Relaxed structures from a DFT study of C on O's site next to Sn on Hf's site in HfO2 (P21/c)

They can include metastable forms and reference structures, such as a clean host or a free molecule. Learned potentials proposed many of the starting structures, and made any amorphous part.

A periodic cell (CHf47O95Sn, charge -2), relaxed in HSE06:
144
Lattice="-4.2489 10.3633 -5.2169 4.2489 10.3633 5.2169 11.0918 -5.1816 -5.2374" pbc="T T T"
Sn 7.818 5.295 -8.915
O 6.19 6.494 -7.985
O 6.657 9.018 -7.739
O 6.588 3.796 -7.607
O 8.502 0.909 -7.062
O 8.499 6.02 -7.055
O 3.363 6.068 -7.038
O 8.474 11.22 -7.043
Hf 5.084 4.963 -6.75
Hf 5.087 10.141 -6.762
Hf 7.317 7.539 -6.352
Hf 7.299 2.362 -6.303
Hf 2.195 7.558 -6.312
O 9.032 8.627 -6.051
O 8.95 -1.628 -6.009
O 3.892 3.484 -6.001
O 9.017 3.473 -6.012
O -1.152 8.615 -6.038
O 3.913 8.642 -6.027
O 10.707 -3.684 -5.538
O 10.844 1.285 -5.354
O 5.744 6.447 -5.356
O 5.733 1.259 -5.337
O 0.657 6.423 -5.341
O 10.861 6.439 -5.341
O 0.616 11.611 -5.326
O 5.706 11.618 -5.347
O 10.845 11.588 -5.341
O 6.202 3.928 -5.064
O 1.132 9.103 -5.102
O 6.231 9.107 -5.135
O 8.035 12.062 -4.464
O 8.049 1.713 -4.409
O 2.95 6.894 -4.418
O 8.051 6.888 -4.45
O -2.228 12.098 -4.421
O 2.926 12.088 -4.412
Hf 9.792 -2.395 -4.174
Hf 4.665 7.991 -4.151
Hf 9.765 7.986 -4.152
Hf 9.799 13.235 -4.162
Hf 4.65 2.806 -4.128
Hf 9.765 2.808 -4.142
Hf -0.441 7.963 -4.146
Hf -0.494 13.16 -4.128
Hf 4.651 13.172 -4.144
Hf 6.878 0.206 -3.695
Hf 11.986 0.222 -3.717
Hf 1.768 5.389 -3.697
Hf 6.871 5.4 -3.703
Hf 11.997 5.4 -3.69
Hf 1.756 10.574 -3.693
Hf 6.881 10.592 -3.729
Hf 11.987 10.597 -3.725
Hf 6.874 15.767 -3.705
O 8.585 -0.871 -3.412
O 3.473 4.297 -3.395
O 8.575 4.305 -3.415
O -1.499 9.473 -3.361
O 3.489 9.5 -3.432
O 8.583 9.482 -3.431
O 3.471 14.675 -3.429
O 8.547 14.665 -3.392
O 5.311 1.337 -2.723
O 10.417 1.327 -2.742
O 0.214 6.512 -2.725
O 5.305 6.514 -2.735
O 10.387 6.517 -2.743
O 0.2 11.698 -2.712
O 5.311 11.698 -2.743
O 10.432 11.677 -2.734
O 5.3 16.885 -2.735
O 5.791 -1.335 -2.502
O 5.781 3.849 -2.477
O 10.877 3.847 -2.516
O 0.667 3.852 -2.501
O 0.741 9.025 -2.468
O 5.791 9.022 -2.524
O 10.892 9.027 -2.516
O 0.666 14.208 -2.49
O 5.774 14.213 -2.506
O 2.518 0.877 -1.832
O 7.608 0.865 -1.8
O 2.512 6.049 -1.807
O 7.613 6.055 -1.818
O 12.686 6.071 -1.825
O 2.511 11.236 -1.81
O 7.621 11.247 -1.834
O 2.5 16.406 -1.82
Hf 9.338 10.158 -1.551
Hf 4.214 -0.22 -1.529
Hf -0.901 4.97 -1.518
Hf 4.221 4.955 -1.505
Hf 9.333 4.968 -1.536
Hf -0.85 10.126 -1.492
Hf 4.23 10.147 -1.545
Hf -0.885 15.34 -1.518
Hf 4.194 15.345 -1.539
Hf 1.304 2.361 -1.103
Hf 6.432 2.374 -1.079
Hf 11.564 2.372 -1.096
Hf 1.342 7.55 -1.083
Hf 6.438 7.559 -1.1
Hf 11.551 7.568 -1.097
Hf 1.327 12.74 -1.085
Hf 6.443 12.747 -1.102
Hf 1.27 18.027 -1.036
O 3.038 3.466 -0.789
O 8.147 3.463 -0.813
O 13.21 3.482 -0.849
O 3.06 8.64 -0.815
O 8.154 8.647 -0.824
O 3.047 13.82 -0.81
O 4.877 6.439 -0.117
O 9.976 6.445 -0.129
O 4.883 11.62 -0.147
O 5.342 3.919 0.127
O 10.45 3.932 0.1
O 0.24 3.983 0.103
O 0.249 9.104 0.126
O 5.368 9.111 0.067
O 10.447 9.12 0.104
O 0.247 14.274 0.118
O 5.355 14.283 0.113
C 0.258 19.572 0.112
O 2.073 6.899 0.801
O 7.18 6.908 0.787
O 12.282 6.916 0.793
O 2.079 12.077 0.796
O 7.192 12.078 0.776
O 2.128 17.216 0.785
Hf 3.793 8.001 1.083
Hf 8.898 7.99 1.07
Hf 3.791 13.172 1.08
Hf 6.001 5.415 1.547
Hf 6.011 10.572 1.495
O 2.61 4.316 1.804
O 2.594 9.479 1.794
O 7.741 9.499 1.789
O 2.603 14.652 1.82
O 4.477 11.694 2.433
O 4.414 6.521 2.498
O 4.934 9.027 2.621
Hf 3.386 10.169 3.719

A periodic cell (CHf47O95Sn, net moment 2 μB), relaxed in HSE06:
144
Lattice="-4.2489 10.3633 -5.2169 4.2489 10.3633 5.2169 11.0918 -5.1816 -5.2374" pbc="T T T"
Sn 7.735 5.209 -8.782
O 6.156 6.462 -7.959
O 6.641 3.809 -7.708
O 6.666 8.997 -7.744
O 8.48 0.879 -7.048
O 3.354 6.046 -7.027
O 8.481 11.225 -7.04
O 8.464 5.966 -6.894
Hf 5.094 10.126 -6.766
Hf 5.061 4.97 -6.736
Hf 7.313 2.355 -6.287
Hf 7.314 7.536 -6.318
Hf 2.19 7.563 -6.313
O 8.996 -1.683 -6.027
O 9.028 3.436 -5.992
O 3.906 3.453 -6.023
O 3.91 8.635 -6.03
O 9.032 8.624 -6.049
O -1.224 8.673 -5.99
O 10.781 -3.803 -5.499
O 5.734 11.614 -5.351
O 10.846 11.631 -5.352
O 5.741 1.247 -5.336
O 10.854 1.262 -5.349
O 0.632 6.434 -5.345
O 5.73 6.436 -5.34
O 10.858 6.441 -5.333
O 0.627 11.63 -5.334
O 6.214 3.921 -5.111
O 1.102 9.109 -5.108
O 6.221 9.101 -5.127
O 8.049 1.704 -4.408
O 2.934 6.906 -4.421
O 8.022 6.938 -4.389
O 2.927 12.092 -4.42
O 8.033 12.078 -4.44
C -2.256 11.965 -4.301
Hf 9.802 -2.413 -4.171
Hf 9.732 13.156 -4.154
Hf 4.655 2.796 -4.139
Hf 9.767 2.798 -4.133
Hf -0.447 7.966 -4.131
Hf 4.655 7.988 -4.144
Hf 9.759 7.989 -4.144
Hf -0.397 13.217 -4.145
Hf 4.653 13.167 -4.149
Hf 6.883 0.19 -3.695
Hf 11.991 0.209 -3.72
Hf 1.767 5.398 -3.71
Hf 6.875 5.395 -3.705
Hf 11.987 5.404 -3.708
Hf 1.757 10.578 -3.696
Hf 6.863 10.571 -3.714
Hf 11.979 10.581 -3.716
Hf 6.873 15.76 -3.712
O 8.599 -0.894 -3.424
O 3.474 4.301 -3.418
O 8.593 4.317 -3.424
O 3.481 9.499 -3.425
O 8.594 9.507 -3.436
O 3.483 14.686 -3.431
O 8.579 14.659 -3.409
O -1.622 9.355 -3.289
O 5.312 1.327 -2.727
O 10.428 1.317 -2.738
O 0.2 6.508 -2.725
O 5.303 6.514 -2.731
O 10.408 6.517 -2.735
O 0.183 11.701 -2.719
O 5.305 11.696 -2.742
O 10.412 11.692 -2.736
O 5.309 16.882 -2.736
O 5.78 -1.334 -2.499
O 5.787 3.841 -2.51
O 10.898 3.843 -2.513
O 0.663 3.862 -2.527
O 0.711 9.026 -2.488
O 5.786 9.028 -2.51
O 10.894 9.028 -2.514
O 0.692 14.223 -2.505
O 5.784 14.208 -2.512
O 2.502 0.894 -1.812
O 7.621 0.852 -1.81
O 2.507 6.049 -1.817
O 7.605 6.039 -1.804
O 12.715 6.06 -1.836
O 2.5 11.237 -1.812
O 7.613 11.235 -1.827
O 2.517 16.445 -1.824
Hf 4.209 -0.207 -1.523
Hf -0.906 4.973 -1.522
Hf 4.226 4.968 -1.536
Hf 9.334 4.97 -1.536
Hf -0.865 10.118 -1.473
Hf 4.217 10.148 -1.535
Hf 9.329 10.151 -1.542
Hf -0.895 15.33 -1.524
Hf 4.225 15.333 -1.543
Hf 1.302 2.412 -1.168
Hf 6.454 2.366 -1.105
Hf 11.55 2.372 -1.109
Hf 1.339 7.549 -1.087
Hf 6.439 7.557 -1.098
Hf 11.553 7.565 -1.095
Hf 1.321 12.739 -1.09
Hf 6.439 12.735 -1.104
Hf 1.328 17.927 -1.082
O 8.17 3.447 -0.827
O 3.048 3.467 -0.799
O 13.266 3.466 -0.825
O 3.051 8.641 -0.804
O 8.155 8.647 -0.817
O 3.037 13.836 -0.822
O 4.872 6.444 -0.117
O 9.984 6.44 -0.124
O 4.876 11.622 -0.144
O 0.256 3.945 0.091
O 5.384 3.945 0.089
O 10.47 3.926 0.096
O 0.25 9.102 0.124
O 5.355 9.108 0.108
O 10.462 9.102 0.103
O 0.238 14.296 0.107
O 5.355 14.29 0.093
O 0.2 19.501 0.142
O 2.075 6.9 0.805
O 7.184 6.914 0.789
O 12.304 6.89 0.782
O 2.071 12.085 0.789
O 7.185 12.075 0.787
O 2.077 17.242 0.782
Hf 3.786 7.996 1.09
Hf 8.901 7.992 1.075
Hf 3.779 13.178 1.056
Hf 6.019 5.419 1.515
Hf 6.008 10.577 1.506
O 2.627 4.312 1.8
O 2.614 9.504 1.802
O 7.721 9.487 1.814
O 2.602 14.669 1.807
O 4.454 11.704 2.434
O 4.445 6.522 2.497
O 4.92 9.04 2.733
Hf 3.352 10.179 3.699

A periodic cell (CHf47O95Sn, charge +3, net moment 1 μB), relaxed in HSE06:
144
Lattice="-4.2489 10.3633 -5.2169 4.2489 10.3633 5.2169 11.0918 -5.1816 -5.2374" pbc="T T T"
C 8.037 6.403 -8.393
O 6.719 6.652 -8.138
O 6.689 3.76 -7.727
O 6.633 9.09 -7.707
O 8.666 6.336 -7.187
O 3.476 6.087 -7.08
O 8.502 11.28 -7.06
O 8.493 0.898 -7.045
Hf 5.068 10.181 -6.769
Hf 5.08 4.879 -6.731
Hf 2.263 7.557 -6.359
Hf 7.294 2.32 -6.264
Hf 7.286 7.728 -6.202
O 8.994 -1.657 -6.053
O 8.986 3.584 -6.102
O 3.899 3.484 -5.989
O 3.931 8.654 -6.024
O 9.002 8.747 -5.953
O -1.257 8.724 -5.886
O 10.751 -3.786 -5.534
O 10.842 1.304 -5.375
O 0.645 6.435 -5.362
O 5.772 6.442 -5.441
O 10.902 11.615 -5.358
O 5.738 1.242 -5.316
O 10.863 6.454 -5.326
O 0.599 11.623 -5.302
O 5.736 11.625 -5.348
O 6.212 3.906 -5.104
O 1.142 9.092 -5.132
O 6.208 9.114 -5.083
O 8.092 6.865 -4.478
O 8.041 12.05 -4.453
O 8.073 1.723 -4.431
O 2.94 6.862 -4.449
O 2.938 12.079 -4.42
Hf 9.792 -2.343 -4.248
Hf 9.775 2.823 -4.153
Hf -0.279 7.839 -4.218
Hf 9.702 13.127 -4.174
Hf 4.67 13.169 -4.154
Hf 4.661 2.773 -4.108
Hf 4.626 7.977 -4.122
Hf 9.783 8.014 -4.112
O -2.401 12.219 -4.125
Hf -0.417 13.215 -4.084
Hf 6.878 0.194 -3.699
Hf 11.99 0.238 -3.705
Hf 1.815 5.336 -3.692
Hf 6.882 5.393 -3.716
Hf 12.008 5.414 -3.682
Sn -2.754 9.393 -3.685
Hf 1.772 10.594 -3.714
Hf 6.859 10.583 -3.678
Hf 11.977 10.577 -3.698
Hf 6.904 15.76 -3.728
O 8.59 -0.87 -3.435
O 3.471 4.243 -3.357
O 8.588 4.307 -3.428
O 8.552 9.449 -3.372
O 3.441 9.457 -3.405
O 3.49 14.671 -3.415
O 8.628 14.657 -3.394
O 10.419 1.369 -2.752
O 5.301 6.491 -2.762
O 5.295 1.318 -2.705
O 0.251 6.473 -2.743
O 10.416 6.537 -2.724
O 0.166 11.672 -2.726
O 5.293 11.69 -2.729
O 10.399 11.67 -2.732
O 5.362 16.863 -2.729
O 0.518 9.014 -2.561
O 5.798 -1.337 -2.509
O 0.666 3.818 -2.507
O 5.792 3.838 -2.486
O 10.898 3.867 -2.532
O 5.762 9.022 -2.498
O 10.913 9.051 -2.515
O 0.683 14.208 -2.494
O 5.821 14.201 -2.52
O 7.608 0.882 -1.827
O 2.521 6.026 -1.804
O 7.625 6.075 -1.843
O 12.717 6.066 -1.834
O 2.457 11.203 -1.804
O 7.627 11.261 -1.826
O 2.542 16.436 -1.784
O 2.482 0.871 -1.744
Hf 4.251 15.303 -1.564
Hf 4.221 -0.2 -1.522
Hf 4.22 4.93 -1.494
Hf -0.889 4.993 -1.538
Hf 9.331 4.978 -1.54
Hf 4.212 10.147 -1.522
Hf 9.319 10.14 -1.524
Hf -0.889 15.355 -1.519
Hf -0.764 10.187 -1.417
Hf 1.314 17.913 -1.155
Hf 1.257 2.374 -1.121
Hf 6.447 2.378 -1.087
Hf 11.543 2.394 -1.121
Hf 1.353 7.528 -1.09
Hf 6.438 7.554 -1.098
Hf 11.547 7.567 -1.097
Hf 6.429 12.724 -1.09
Hf 1.358 12.764 -1.072
O 8.155 3.472 -0.808
O 13.252 3.488 -0.805
O 3.028 8.645 -0.811
O 8.133 8.666 -0.771
O 3.072 13.812 -0.831
O 3.017 3.42 -0.707
O 4.885 6.431 -0.127
O 10.005 6.44 -0.116
O 4.874 11.626 -0.136
O 5.356 3.923 0.134
O 10.48 3.928 0.091
O 0.245 3.985 0.091
O 0.264 9.127 0.095
O 5.341 9.11 0.108
O 10.464 9.098 0.1
O 0.253 14.286 0.122
O 5.37 14.292 0.094
O 0.208 19.402 0.056
O 2.074 6.898 0.776
O 7.198 6.888 0.791
O 12.354 6.887 0.772
O 2.071 12.114 0.81
O 7.198 12.053 0.793
O 2.016 17.449 0.914
Hf 3.786 8 1.077
Hf 8.907 7.984 1.081
Hf 3.796 13.171 1.07
Hf 6.033 5.408 1.512
Hf 6.014 10.565 1.52
O 2.617 4.324 1.84
O 2.616 9.502 1.805
O 2.643 14.741 1.76
O 7.705 9.448 1.869
O 4.464 11.682 2.432
O 4.463 6.513 2.48
O 4.922 9.022 2.716
Hf 3.351 10.194 3.698

A periodic cell (CHf47O95Sn, charge +4), relaxed in HSE06:
144
Lattice="-4.2489 10.3633 -5.2169 4.2489 10.3633 5.2169 11.0918 -5.1816 -5.2374" pbc="T T T"
C 8.088 6.661 -8.321
O 6.806 6.663 -8.207
O 6.686 3.766 -7.722
O 6.62 9.061 -7.696
O 8.683 6.411 -7.205
O 3.483 6.085 -7.086
O 8.513 11.274 -7.068
O 8.481 0.891 -7.03
Hf 5.061 10.187 -6.773
Hf 5.055 4.854 -6.715
Hf 2.278 7.557 -6.376
Hf 7.279 2.317 -6.25
O 8.991 -1.653 -6.069
O 8.977 3.595 -6.117
Hf 7.251 7.772 -6.118
O 3.88 3.477 -5.974
O 3.943 8.648 -6.024
O -1.253 8.719 -5.863
O 8.986 8.76 -5.926
O 10.756 -3.77 -5.553
O 5.774 6.431 -5.451
O 10.84 1.299 -5.38
O 0.659 6.427 -5.375
O 5.737 11.624 -5.35
O 5.73 1.236 -5.308
O 10.851 6.445 -5.331
O 0.601 11.626 -5.302
O 10.934 11.614 -5.35
O 6.201 3.893 -5.097
O 1.16 9.095 -5.143
O 6.189 9.125 -5.053
O 2.931 6.861 -4.451
O 8.087 6.863 -4.461
O 8.045 12.041 -4.46
O 8.069 1.727 -4.426
O 2.937 12.082 -4.418
Hf 9.768 -2.327 -4.282
Hf 9.776 2.816 -4.155
O -2.254 7.19 -4.21
Hf -0.219 7.826 -4.244
Hf 9.693 13.13 -4.175
Hf 4.673 13.168 -4.157
Hf 4.653 2.759 -4.098
Hf 4.604 7.975 -4.104
Hf 9.786 8.013 -4.105
O -2.362 12.101 -4.136
Hf -0.362 13.224 -4.098
Hf 6.871 0.19 -3.703
Hf 11.995 0.224 -3.702
Hf 1.822 5.322 -3.695
Hf 6.877 5.378 -3.707
Hf 12.006 5.409 -3.685
Sn -2.728 9.25 -3.675
Hf 1.777 10.599 -3.713
Hf 6.858 10.593 -3.661
Hf 11.962 10.571 -3.683
Hf 6.899 15.753 -3.734
O 8.589 -0.863 -3.446
O 8.589 4.303 -3.433
O 8.545 9.442 -3.36
O 3.432 9.453 -3.398
O 3.493 14.677 -3.419
O 8.625 14.651 -3.386
O 3.467 4.229 -3.349
O 10.426 1.356 -2.757
O 5.295 6.484 -2.763
O 5.293 1.312 -2.701
O 0.259 6.468 -2.749
O 10.415 6.536 -2.722
O 0.168 11.676 -2.727
O 5.287 11.689 -2.726
O 10.392 11.676 -2.725
O 5.367 16.86 -2.734
O 0.515 9.008 -2.578
O 5.8 -1.338 -2.515
O 0.655 3.82 -2.522
O 5.79 3.833 -2.484
O 10.898 3.859 -2.541
O 5.754 9.019 -2.488
O 10.916 9.056 -2.521
O 0.693 14.216 -2.495
O 5.822 14.198 -2.525
O 7.605 0.876 -1.83
O 2.522 6.018 -1.81
O 7.619 6.065 -1.837
O 12.713 6.063 -1.837
O 2.448 11.194 -1.798
O 7.625 11.266 -1.822
O 2.541 16.445 -1.761
O 2.48 0.871 -1.744
Hf 4.251 15.297 -1.571
Hf 4.219 -0.198 -1.525
Hf 4.221 4.93 -1.493
Hf -0.891 5.006 -1.547
Hf 9.33 4.973 -1.543
Hf 4.207 10.143 -1.513
Hf 9.311 10.137 -1.52
Hf -0.885 15.346 -1.515
Hf -0.752 10.172 -1.424
Hf 1.25 2.382 -1.159
Hf 1.305 17.927 -1.165
Hf 6.456 2.375 -1.093
Hf 11.545 2.388 -1.125
Hf 1.357 7.515 -1.091
Hf 6.437 7.552 -1.095
Hf 11.536 7.56 -1.104
Hf 6.413 12.719 -1.087
Hf 1.354 12.76 -1.072
O 8.161 3.464 -0.812
O 13.254 3.484 -0.807
O 3.024 8.636 -0.809
O 8.129 8.666 -0.765
O 3.071 13.804 -0.841
O 3.016 3.417 -0.694
O 4.886 6.428 -0.123
O 10.004 6.436 -0.119
O 4.864 11.623 -0.136
O 5.372 3.929 0.134
O 10.485 3.924 0.085
O 0.257 3.974 0.088
O 0.265 9.12 0.08
O 5.334 9.106 0.113
O 10.466 9.093 0.093
O 0.246 14.284 0.121
O 5.365 14.288 0.088
O 0.204 19.418 0.065
O 2.08 6.87 0.769
O 7.197 6.894 0.799
O 12.358 6.878 0.762
O 7.19 12.044 0.794
O 2.057 12.123 0.814
Hf 3.781 7.994 1.077
Hf 8.908 7.982 1.082
Hf 3.786 13.172 1.06
Hf 6.041 5.418 1.518
Hf 6.012 10.558 1.517
O 2.646 14.775 1.737
O 2.613 9.499 1.802
O 2.59 4.247 1.868
O 7.7 9.44 1.88
O 4.462 11.681 2.421
O 4.458 6.509 2.483
O 4.918 9.019 2.719
Hf 3.347 10.199 3.698

A periodic cell (CHf47O95Sn, charge +2), relaxed in HSE06:
144
Lattice="-4.2489 10.3633 -5.2169 4.2489 10.3633 5.2169 11.0918 -5.1816 -5.2374" pbc="T T T"
C 7.993 6.303 -8.46
O 6.665 6.677 -8.1
O 6.678 3.759 -7.717
O 6.641 9.125 -7.704
O 8.655 6.316 -7.2
O 8.514 0.926 -7.076
O 3.469 6.091 -7.076
O 8.497 11.292 -7.057
Hf 5.067 10.181 -6.761
Hf 5.093 4.897 -6.74
Hf 7.303 2.325 -6.276
Hf 2.245 7.555 -6.344
Hf 7.3 7.706 -6.247
O 8.979 3.59 -6.06
O 8.98 -1.644 -6.03
O 3.904 3.489 -5.995
O 3.917 8.663 -6.017
O 9.006 8.745 -5.965
O -1.254 8.702 -5.923
O 10.74 -3.794 -5.523
O 10.841 1.311 -5.372
O 0.646 6.432 -5.36
O 5.769 6.45 -5.434
O 10.872 11.608 -5.361
O 5.742 1.248 -5.323
O 10.864 6.458 -5.327
O 0.591 11.618 -5.303
O 5.736 11.628 -5.345
O 6.213 3.914 -5.103
O 1.121 9.085 -5.118
O 6.21 9.113 -5.092
O 8.097 6.858 -4.492
O 8.076 1.71 -4.438
O 2.948 6.86 -4.448
O 2.936 12.068 -4.426
O 8.04 12.056 -4.447
Hf 9.8 -2.347 -4.221
Hf -0.346 7.849 -4.2
Hf 9.716 13.129 -4.167
Hf 4.664 13.167 -4.152
Hf 4.661 2.783 -4.112
Hf 9.77 2.83 -4.149
Hf 4.633 7.981 -4.131
Hf 9.778 8.01 -4.117
O -2.436 12.312 -4.116
Hf -0.467 13.21 -4.076
Hf 6.878 0.198 -3.694
Hf 11.982 0.253 -3.706
Hf 1.803 5.348 -3.693
Hf 6.881 5.4 -3.721
Hf 12.009 5.415 -3.681
Sn -2.758 9.483 -3.676
Hf 1.76 10.588 -3.714
Hf 6.86 10.582 -3.686
Hf 11.989 10.565 -3.714
Hf 6.905 15.764 -3.722
O 8.582 -0.879 -3.417
O 3.468 4.252 -3.363
O 8.578 4.302 -3.412
O 3.438 9.456 -3.404
O 8.551 9.45 -3.378
O 3.483 14.656 -3.416
O 8.624 14.659 -3.395
O 5.304 6.496 -2.761
O 5.293 1.322 -2.708
O 10.412 1.38 -2.745
O 0.241 6.474 -2.741
O 10.415 6.531 -2.727
O 0.163 11.671 -2.728
O 5.295 11.691 -2.73
O 10.411 11.662 -2.74
O 5.357 16.865 -2.731
O 5.791 -1.337 -2.502
O 0.671 3.82 -2.495
O 5.787 3.842 -2.487
O 10.896 3.873 -2.522
O 0.518 9.019 -2.541
O 5.763 9.026 -2.502
O 10.902 9.039 -2.506
O 0.67 14.203 -2.494
O 5.815 14.203 -2.513
O 7.607 0.891 -1.828
O 2.517 6.037 -1.804
O 7.629 6.085 -1.85
O 12.724 6.072 -1.835
O 2.466 11.215 -1.815
O 7.628 11.261 -1.828
O 2.551 16.431 -1.842
O 2.477 0.866 -1.736
Hf 4.246 15.308 -1.559
Hf 4.217 -0.208 -1.517
Hf 4.213 4.932 -1.496
Hf -0.89 4.983 -1.532
Hf 9.328 4.979 -1.536
Hf 4.211 10.149 -1.526
Hf 9.324 10.14 -1.526
Hf -0.897 15.361 -1.522
Hf -0.785 10.193 -1.416
Hf 1.323 17.883 -1.153
Hf 1.259 2.369 -1.091
Hf 6.434 2.379 -1.082
Hf 11.542 2.4 -1.113
Hf 1.343 7.54 -1.09
Hf 6.437 7.555 -1.101
Hf 11.553 7.567 -1.093
Hf 6.436 12.727 -1.089
Hf 1.355 12.763 -1.076
O 8.145 3.478 -0.802
O 13.247 3.498 -0.795
O 3.025 8.655 -0.808
O 8.133 8.668 -0.776
O 3.061 13.827 -0.816
O 3.013 3.425 -0.717
O 4.882 6.433 -0.132
O 10.005 6.443 -0.117
O 4.879 11.623 -0.137
O 5.34 3.915 0.13
O 10.472 3.931 0.097
O 0.228 3.996 0.095
O 0.259 9.131 0.107
O 5.342 9.11 0.107
O 10.458 9.102 0.106
O 0.254 14.276 0.123
O 5.367 14.287 0.103
O 0.227 19.361 0.058
O 2.066 6.919 0.779
O 7.201 6.879 0.774
O 12.349 6.89 0.778
O 2.082 12.092 0.795
O 7.198 12.057 0.795
O 2.096 17.242 0.769
Hf 3.786 8.003 1.08
Hf 8.903 7.985 1.08
Hf 3.799 13.165 1.079
Hf 6.028 5.399 1.5
Hf 6.011 10.565 1.524
O 2.635 4.384 1.82
O 2.613 9.497 1.816
O 2.621 14.674 1.806
O 7.706 9.456 1.858
O 4.464 11.68 2.44
O 4.465 6.514 2.475
O 4.923 9.024 2.713
Hf 3.358 10.185 3.706

A periodic cell (CHf47O95Sn, charge +1, net moment 1 μB), relaxed in HSE06:
144
Lattice="-4.2489 10.3633 -5.2169 4.2489 10.3633 5.2169 11.0918 -5.1816 -5.2374" pbc="T T T"
C 7.982 6.31 -8.429
O 6.645 6.65 -8.082
O 6.607 3.757 -7.702
O 6.642 9.114 -7.706
O 8.644 6.339 -7.176
O 8.512 0.931 -7.082
O 3.46 6.099 -7.082
O 8.497 11.291 -7.051
Hf 5.103 4.896 -6.75
Hf 5.069 10.182 -6.762
Hf 7.308 2.362 -6.305
Hf 2.232 7.556 -6.347
Hf 7.295 7.708 -6.235
O -1.103 8.451 -6.2
O 8.986 -1.646 -6.037
O 3.902 3.492 -5.997
O 8.967 3.596 -5.984
O 3.923 8.658 -6.023
O 9.003 8.755 -5.958
O 10.737 -3.795 -5.518
O 10.835 1.314 -5.371
O 0.664 6.404 -5.356
O 5.769 6.457 -5.424
O 10.864 11.603 -5.36
O 5.743 1.265 -5.334
O 10.85 6.452 -5.325
O 0.599 11.63 -5.306
O 5.747 11.632 -5.342
O 6.21 3.926 -5.087
O 1.146 9.083 -5.127
O 6.211 9.126 -5.088
O 8.09 6.87 -4.47
O 8.067 1.715 -4.433
O 2.95 6.865 -4.443
O 2.932 12.065 -4.419
O 8.054 12.077 -4.427
Hf 9.802 -2.346 -4.217
Hf -0.36 7.872 -4.227
Hf 4.661 13.162 -4.153
Hf 4.662 2.788 -4.112
Hf 9.756 2.828 -4.132
Hf 4.63 7.986 -4.134
Hf 9.783 8.013 -4.115
O -2.477 12.375 -4.073
Hf -0.48 13.202 -4.073
Hf 9.759 13.161 -4.142
Sn -2.569 9.59 -3.84
Hf 6.872 0.208 -3.698
Hf 11.982 0.257 -3.706
Hf 1.793 5.358 -3.698
Hf 6.876 5.403 -3.709
Hf 12.001 5.412 -3.679
Hf 1.734 10.582 -3.715
Hf 6.875 10.595 -3.684
Hf 11.992 10.581 -3.728
Hf 6.897 15.773 -3.716
O 8.587 -0.871 -3.423
O 3.469 4.265 -3.366
O 8.575 4.309 -3.388
O 3.436 9.462 -3.409
O 8.559 9.459 -3.378
O 3.495 14.666 -3.44
O 8.6 14.671 -3.41
O 5.302 6.501 -2.756
O 5.292 1.325 -2.706
O 10.418 1.374 -2.735
O 0.24 6.49 -2.747
O 10.412 6.531 -2.721
O 0.15 11.672 -2.724
O 5.299 11.691 -2.73
O 10.416 11.651 -2.748
O 5.335 16.867 -2.728
O 5.798 -1.335 -2.509
O 0.666 3.823 -2.493
O 5.783 3.845 -2.48
O 10.899 3.873 -2.509
O 0.524 9.031 -2.531
O 5.765 9.026 -2.503
O 10.909 9.037 -2.511
O 0.659 14.188 -2.5
O 5.809 14.202 -2.51
O 7.61 0.89 -1.825
O 2.507 6.035 -1.798
O 7.616 6.073 -1.82
O 12.725 6.07 -1.832
O 2.458 11.207 -1.813
O 7.624 11.253 -1.81
O 2.48 16.307 -1.816
O 2.446 0.831 -1.712
Hf 4.237 15.303 -1.555
Hf 4.188 -0.229 -1.499
Hf 4.205 4.933 -1.497
Hf -0.895 4.995 -1.538
Hf 9.326 4.977 -1.521
Hf 9.334 10.146 -1.524
Hf 4.208 10.151 -1.537
Hf -0.893 15.363 -1.518
Hf -0.816 10.166 -1.413
Hf 1.339 17.867 -1.184
Hf 1.249 2.374 -1.088
Hf 6.427 2.37 -1.081
Hf 11.561 2.405 -1.095
Hf 1.332 7.546 -1.096
Hf 6.435 7.563 -1.096
Hf 11.553 7.569 -1.092
Hf 6.436 12.736 -1.085
Hf 1.344 12.75 -1.08
O 8.146 3.467 -0.803
O 13.268 3.505 -0.788
O 3.026 8.652 -0.815
O 8.146 8.651 -0.79
O 3.072 13.787 -0.832
O 3.007 3.413 -0.724
O 4.877 6.433 -0.136
O 10 6.452 -0.111
O 4.878 11.617 -0.137
O 0.269 19.36 0.044
O 5.329 3.912 0.128
O 10.468 3.936 0.101
O 0.222 4.005 0.092
O 0.256 9.126 0.114
O 5.342 9.113 0.098
O 10.462 9.112 0.101
O 0.26 14.273 0.119
O 5.361 14.277 0.107
O 2.085 17.269 0.749
O 2.058 6.928 0.781
O 7.174 6.913 0.815
O 12.344 6.903 0.778
O 2.07 12.092 0.801
O 7.179 12.092 0.811
Hf 3.784 8.003 1.072
Hf 8.896 8.001 1.092
Hf 3.793 13.163 1.076
Hf 6.023 5.382 1.496
Hf 6.009 10.57 1.512
O 2.645 4.407 1.81
O 2.613 9.499 1.814
O 7.745 9.539 1.792
O 2.628 14.689 1.789
O 4.459 11.688 2.441
O 4.458 6.516 2.465
O 4.928 9.025 2.693
Hf 3.368 10.181 3.703
